Calculated properties

ScSi [Cmcm], 0.2 at.% excess Si by PBEsol + dilute-defect thermodynamics (remark: the same calculation in r2SCAN missed its lab check on diffusion in compounds) → apparent activation energy for a-axis diffusion by the Sc vacancy mechanism at 300 °C, vacancy formation plus migration 3.20 eV, Ea = E_f + Em for diffusion along [100] mediated by Sc antisite-vacancy pairs at 300 °C, effective value 12.47 eV, effective diffusion activation energy Ea at 300 °C, Sc self-interstitial mechanism, a direction, sum of formation and migration energies 7.58 eV, effective diffusion activation energy Ea at 300 °C, Si self-interstitial mechanism, a direction, sum of formation and migration energies 3.27 eV